Simulation summary

We ran HISS on an N vacancy with added Cl near the SiO2/Si3N4 interface (1.1 Å deep in a-SiO2, measured from interface 1) (remark: one site in one model; shallow levels aren't counted) and found that its stable charge state at the CBM of amorphous Si3N4 is 0.00 e.